amorphous In-Ga-Zn oxide (In:Ga:Zn = 10:1:1), O atom (of a hydroxyl; neighbours In at 2.10 Å (which has 6 O), In at 2.20 Å (6 O), In at 2.27 Å (6 O); H at 1.037 Å; 1.04 Å from the defect) at interstitial H (charge +1; as a hydroxyl; nearest metals In at 2.5 Å, In at 2.6 Å, In at 2.8 Å, In at 2.9 Å and In at 2.9 Å) / r²SCAN ΔSCF (remark: a learned potential made the glass; the structure isn't a minimum in HSE06; includes a lasting rearrangement of the glass; without the cell's charged background, about 0.2 eV higher per unit of positive charge) / core-level O 1s binding-energy shift (relative to its element's mean in the defect-free film): 0.79 eV
aluminium nitride (AlN), point defect C_i, charge -2, no free-carrier scattering, 1e20 defects/cm³, 300 K, relaxation-time approximation / r²SCAN + T-matrix and Boltzmann transport (remark: this method missed its lab check on dopants that give free carriers; the defect's scattering is probably a little low) / phonon frequency (below which 50% of the heat is carried): 3.1 THz / phonon mean free path (below which 50% of the heat is carried): 530 nm
single Ti vacancy on Si-terminated TiSi(100) (FeB type), ideal cut, lowest-energy termination / DFT-PBEsol (remark: the same calculation in r2SCAN missed its lab check on pure metals' adatoms; its lowest form is Si vacancy plus Ti vacancy plus Si adatom; a lower path may exist; a lower form of the defect may exist; uses lower magnetic states in which it wasn't relaxed; this ideal face wouldn't be stable in equilibrium) / migration barrier (along [010]): 1.50 eV / activation energy of diffusion, formation plus migration (along [010], stoichiometric crystal at 300 °C): 2.52 eV / migration barrier counted from the lowest metastable state on its path (along [010]): 1.16 eV / saddle-point energy relative to the unreconstructed defect (along [010]): 0.94 eV / migration barrier (across [010]): 3.77 eV / activation energy of diffusion, formation plus migration (across [010], stoichiometric crystal at 300 °C): 4.79 eV
aqueous conversion of [Ca(NO3)(H2O)6]⁺ (distorted dodecahedral, singlet, ligand bound by 2 O) to [Ca(NO3)(H2O)7]⁺ (dodecahedral, singlet, ligand bound by 1 O), balanced by liquid water; ligand, in any protonation state: nitrate / LC-ωPBE-D3(BJ)/SMD//B3LYP-D4 with no outer waters (remark: not checked against measurements) / standard Gibbs energy change at 25 °C: 13.9 kJ/mol
elemental silicon (Si), V_Si–Sn_Si pair, charge -1, spin 1/2, about C2h symmetry, nucleus: Si with 3 Si at 2.34 to 2.40 Å and 1 Sn at 2.84 Å, with the most spin, mean of 4 alike / r²SCAN on HSE06 geometries (remark: sensitive to the k-mesh; the isotropic part lacks core polarization) / isotropic ²⁹Si hyperfine coupling a: -152 MHz / axial ²⁹Si hyperfine coupling b (A∥ = a + 2b): -18.6 MHz
C2H4* dissociation to 2 CH2* on the Si termination of TaSi2(10-12) / r²SCAN+rVV10//rev-vdW-DF2 (remark: not checked against measurements; the surface itself rearranges) / reaction energy (each species adsorbed separately): -0.21 eV
(110) face of rutile SnO2 without adsorbates, reaction Sn(CF3COO)* + CF3COOH(g) → Sn(CF3COO)2* + H* (on O) at a top Sn atom (originally bonded to 5 O), 1.29 nm² cell / RPBE//r²SCAN+rVV10 (remark: not checked against measurements; a state may be metastable; sensitive to the slab's thickness) / reaction energy of the ligand's uptake: 0.29 eV
an N dangling bond (backed by two Si) near the interface of nitrided SiO2 on Si0.75Ge0.25(110) strained to Si, 0.3 Å into the amorphous SiO2 from interface 2, total charge +1, reaction: N-H → bare N + H in a nearby bond / r²SCAN + harmonic transition-state theory (remark: one path at one site in one model; the bonds that change differ from those named; a carrier stays in the bands, so the reacting atoms have another charge; only H's modes are counted; no tunnelling; not checked against measurements) / kinetic isotope effect on the forward rate, hydrogen over deuterium (at 125 °C): 4.6 / kinetic isotope effect on the forward rate, hydrogen over deuterium (at 400 °C): 2.6
bare W(110), reaction Hf(OiPr)4 → C12H27HfO4* + H* (by C-H scission; Hf(OiPr)4 = tetraisopropoxohafnium) at a full inhibitor layer of acetic acid (bound by AcOH → C2H3O2* + ½ H2; 7.4 per nm²), less one molecule per cell,, 1.48 nm² cell / rev-vdW-DF2//r²SCAN+rVV10 (remark: not checked against measurements) / transition-state energy (relative to the separated reactants): 2.02 eV / activation barrier (from the adsorbed state): 2.66 eV / shift of the transition-state energy by the inhibitor (inhibited less uninhibited surface, each at its best site): 4.78 eV / reaction energy (from the separated reactants to the adsorbed products): 1.77 eV
one titanium atom on an unsupported 1H-phase WS2 monolayer with one sulfur vacancy on the upper side, where it lands from above, in a periodic sheet of 80 atoms / r²SCAN+rVV10 / highest filled level relative to the vacuum (on the atom's side): -5.40 eV / lowest empty level relative to the vacuum (on the atom's side): -3.85 eV
gas-phase dissociative ionization e⁻ + GeCl2(OEt) → GeCl2 + OEt⁺ (rearranged) + 2 e⁻ / ωB97M-V//ωB97X-D3(BJ) (remark: not checked against measurements) / thermochemical threshold energy at 0 K: 7.86 eV
CNH2 on Ni(111) / rev-vdW-DF2 / net Bader charge on the adsorbate: -0.18 e / work function change on adsorption (one adsorbate per 0.85 nm²): -1.05 eV / highest harmonic wavenumber of the adsorbate: 3525 cm-1
SiBr4-adsorbed hydroxylated α-Al2O3 (0001) surface, 15.3 bridging OH groups/nm², coverage 0.73 per nm², intact / r²SCAN+rVV10 / deformation energy of the surface: 0.01 eV / deformation energy of the adsorbate: 0.00 eV / interaction energy of the deformed adsorbate and surface: -0.52 eV / nonlocal dispersion term of the adsorption energy: -0.34 eV / zero-point energy change on adsorption: 0.01 eV / highest harmonic wavenumber of the adsorbate: 489 cm-1
electron-impact fragmentation of SiH4 gas into the cation SiH3⁺ and the atomic anion H⁻ / r²SCAN-D4//ωB97X-D3(BJ) (remark: not checked against measurements) / thermochemical threshold energy at 0 K: 11.37 eV
a-Si3N4 slab terminated by NH2 (4.3 nm⁻²) and NH (4.3 nm⁻²), reaction [C2H3O2]* + HfCp(OMe)3 → OMe* + [C2H3O2]Hf(C5H5)(OMe)2 (HfCp(OMe)3 = (cyclopentadienyl)trimethoxohafnium) at a full inhibitor layer of acetic acid (bound by AcOH + NH2* → C2H3O2* + NH3; 4.3 per nm²), less one molecule per cell,, 1.16 nm² cell, gas at 10 Pa / transition-state theory on ωB97M-V//r²SCAN+rVV10 (remark: not checked against measurements; its edge-sharing tetrahedra may be unusually reactive; one patch of a glass that a learned potential made; the slab has a lower form; with estimated vibrations) / log10 of the rate constant of the reaction from the adsorbed state in s⁻¹ (250 °C): -7.0
copper (Cu) in Fm-3m, interstitial-interstitial B–O complex, 108-site supercell, 1.35 Å apart, sharing 3 host neighbours, B beside 6 Cu, O beside 4 Cu / DFT-r2SCAN (remark: not checked against measurements; the lone B has another site of nearly the same energy) / binding energy (positive if they attract): 0.213 eV
amorphous phase of In-Ga-Zn-O with 1:1:4 cation stoichiometry, Zn atom (bonded to 5 O; 3.77 Å from the defect) at interstitial H (charge -1; as a hydroxyl; nearest metals Zn at 2.5 Å, Zn at 2.5 Å, Zn at 2.5 Å, Zn at 2.6 Å and Zn at 3.1 Å) / HSE06 on r²SCAN geometries (remark: such values missed their lab check; a learned potential made the glass; metals trap two of the electrons, and in HSE06 such forms are almost never as stable as charge +1) / quadrupole coupling C_Q of ⁶⁷Zn: 17.5 MHz
product complex of the gas-phase reaction Ti(N(CH3)2)4 + Si(NH2)4 → Ti(NHSi(NH2)3)(N(CH3)2)3 + HN(CH3)2, singlet; second reactant: a molecular model of an amino group; surface modeled: silicon nitride / ωB97X-D3(BJ) / entropy at 298 K and 1 bar relative to the separated reactants: -202.5 J/(mol K) / total Hirshfeld charge on the first reactant's atoms: 0.10 e
Ta substituting for Sc at the Σ5 (210)[001] symmetric tilt grain boundary in L12 Al3Sc, 2.68 solute atoms per nm² / PBEsol + Landauer transport (remark: the same calculation in r2SCAN missed its lab check on pure metals' clean boundaries; may not be converged) / specific resistance added to the clean boundary's: 0.49 fΩ m² / specific resistance: 1.97 fΩ m² / mean electron reflection probability: 53.3 % / Landauer conductance per area: 0.2704 ×10¹⁵ S/m²
gaseous WCl5(NH2), name: amidopentachlorotungsten / ωB97X-D3(BJ) / shortest W-Cl distance (center to ligand): 2.277 Å / longest W-Cl distance (center to ligand): 2.305 Å / W-N distance: 1.935 Å / smallest Cl-W-Cl angle: 85 degrees / largest Cl-W-Cl angle: 169 degrees / smallest Cl-W-N angle: 83 degrees
the gas-phase reaction SiCl3OCH(CH2N(CH3)2)(CH3) → CH3N(CH3)CH2C(CH3)O + SiHCl3 / r²SCAN-D4//PBE0-D3(BJ) (remark: not checked against measurements) / reaction enthalpy at 298 K: 174.8 kJ/mol
gaseous SbH2(NMe2), name: (dimethylamido)dihydridoantimony / ωB97M-V without VV10//ωB97X-D3(BJ) (remark: not checked against measurements) / mean static electronic polarizability: 11.7 Å³
SiHF3(ads) → SiF3(ads) + H(ads) on Si-terminated IrSi(011) (axes b < a < c) / harmonic transition-state theory on rev-vdW-DF2 (remark: this method missed its lab check on barriers) / log10 of the forward rate constant in s⁻¹ (200 °C): 10.9 / log10 of the forward rate constant in s⁻¹ (300 °C): 11.0 / log10 of the forward rate constant in s⁻¹ (400 °C): 11.1 / log10 of the backward rate constant in s⁻¹ (300 °C, per site at unit coverages): 0.7 / log10 of the reaction probability per collision from the gas (300 °C): -2.2
amorphous In-Ga-Zn oxide (In:Ga:Zn = 3:2:1), O atom (bonded to 2 In and 1 Ga; 3.26 Å from the defect) at an O vacancy holding one H (charge +1; as H on metal; the missing O was bonded to 3 In and 1 Ga; nearest metals In at 1.9 Å, In at 2.2 Å, In at 2.6 Å, Ga at 2.7 Å and In at 3.8 Å) / LAK on r²SCAN geometries (remark: such values missed their lab check; a learned potential made the glass) / quadrupole coupling C_Q of ¹⁷O: 5.71 MHz
4H-carborundum in P63mc, point defect Cl_C, on the hexagonal site of C, net spin 1 μB at charge +2 and 0 μB at charge +1 / DFT-r2SCAN (remark: the spin is unsure) / mass-weighted displacement ΔQ between the charge states (+2/+1): 0.86 amu^½ Å / largest displacement of an atom between the charge states (+2/+1): 0.11 Å
wet-etch step in which H3PO4 in water breaks the Si-N bond of the SiBN cluster model Si(NH2)3-NHBH2, 3 further explicit waters, etchant at 1 mol/L, associative path / ωB97M-V/C-PCM//B3LYP-D4 (remark: this method missed its lab check) / Gibbs energy of the reactant complex relative to the separated reactants (25 °C): 0.7 kJ/mol / Gibbs energy of the first transition state relative to the separated reactants (Si-O forms and H transfer, 25 °C): 33.1 kJ/mol / Gibbs energy of the first intermediate relative to the separated reactants (adduct, 25 °C): -61.4 kJ/mol / Gibbs energy of the second transition state relative to the separated reactants (H transfer, 25 °C): 49.4 kJ/mol / Gibbs energy of the second intermediate relative to the separated reactants (adduct, 25 °C): 51.1 kJ/mol / Gibbs energy of the third transition state relative to the separated reactants (Si-N breaks, 25 °C): 51.6 kJ/mol
amorphous phase of In-Ga-Zn-O with 3:1:2 cation stoichiometry, Zn atom (bonded to 4 O at 1.98 to 2.01 Å), defect-free, quenched sample 2 / DFT-r2SCAN (remark: such values missed their lab check; a learned potential made the glass) / quadrupole coupling C_Q of ⁶⁷Zn: -15.5 MHz / field-gradient asymmetry η: 0.16
TaN(100) (cubic, clean, distorted), Cl atom (bonded to Ta of the surface; Cl-surface Ta 2.41 Å) of reacted Cl2 (split into 2 × Cl (on Ta)), coverage 0.65 per nm² / RPBE ΔSCF on r²SCAN+rVV10 geometries (remark: not checked against measurements; the thin slab distorts; the surface is metastable, as it has a lower form; the slab is probably too thin, so it may be 0.4 eV off; other products may be lower) / core-level Cl 2p3/2 binding-energy shift (relative to Cl bonded to Cl in gaseous Cl2, after adding the adsorbate-free surface's work function): -6.15 eV
w-Al0.67Sc0.33N:B with B at 16.7% of cation sites, (0001) film at -3% biaxial strain, one quasi-random Al24Sc16B8N48 cell, uniform polarization reversal through the layered hexagonal structure / DFT (LDA) (remark: not checked against measurements) / switching barrier: 275.7 meV per formula unit / energy of the reversed state relative to the start, with the dopants left in place: 15.8 meV per formula unit
Mg at the Cu/TiN coincidence phase boundary with (111) planes facing each other and N-terminated TiN, substituting on the most open Cu site, one solute atom per 0.66 nm², matched at 4:3 surface cells, rotated by 30°, TiN strained by -2.4% and -2.4% / DFT-r2SCAN (remark: not checked against measurements; an idealized interface, with no sites tried inside the TiN; the two sides sheared, so it depends on the coverage) / segregation energy from a substitutional site in bulk Cu (negative if bound): -0.04 eV
adsorbate-free Ru(0001), reaction NMe2* → NMe* + CH3* (ligand's decomposition on a metal; following HNMe2 → NMe2* + H), 1.01 nm² cell / transition-state theory on r²SCAN+rVV10 (remark: a lower path may exist) / log10 of the rate constant of crossing the barrier in s⁻¹ (100 °C): -6.4 / log10 of the rate constant of crossing the barrier in s⁻¹ (200 °C): -2.3 / log10 of the rate constant of crossing the barrier in s⁻¹ (300 °C): 0.4 / log10 of the rate constant of crossing the barrier in s⁻¹ (400 °C): 2.4
vacancy of N in free-standing monolayer ZrNCl (β) / DFT-HSE06 (remark: a shallow level, mostly set by the cell's size; depends on the cell's size; such values missed their lab check) / transition level above valence band (+1/0): 2.52 eV / transition level below conduction band (+1/0): 0.37 eV / transition level relative to the vacuum level (+1/0): -4.91 eV